Simulation summary

With DFT (r2SCAN), we obtain for the (010) tin dioxide surface [Pbca] (d_slab = 4.8 Å) an electron affinity (EA) of 5.69 eV. In the lab, SnO2 (P42/mnm) shows an electron affinity of 4.8 eV.
With PBE+D3(BJ), we obtain for a 2D slab of SrHfTe₆ [Amm2] (2-layer stack) an average nearest-neighbor distance ⟨d_NN⟩ of 3.060 Å, a vertical distance between the top and bottom atoms of 21.86 Å and an avg. interlayer spacing of 12.64 Å.
With DFT (PBE), we obtain for Ba at the Cs position in cesium hexabromoselenate [Fm3̄m] (1 of 8 replaced) (remark: doubtful: it includes the strain energy of another functional's geometry) a substitution energy E_sub of -1.43 eV.
With PBE+D3(BJ), we obtain for a 2D slab of ordered CdI₁.₅Cl₀.₅ [R3̄m] (2-layer stack) (remark: doubtful) a hole effective mass (harmonic mean over directions) of 0.590 m₀.